Computed values

compound  symmetry  theory  effective mass of electrons [m₀]
Ga4TeSe3  P3m1  PBE+D3(BJ)  0.09